{"compound": "C₄H₁₀F₄GeS₂", "space_group": "P2₁/c", "system": "pressurized to 3 GPa", "method": "HSE06+D3(BJ)", "remark": "doubtful", "electron band mass [m₀]": 2.00}
{"compound": "ordered Mg₀.₅Cd₀.₅S", "space_group": "P4̄m2", "method": "MACE-MPA-0 (machine-learned potential)", "C44 [GPa]": 26.33, "Hill-averaged Poisson ratio": 0.361, "vL (polycrystal) [km/s]": 4.717, "transverse wave speed cT in a polycrystalline solid [km/s]": 2.202, "Debye temperature from elastic constants [K]": 253.5}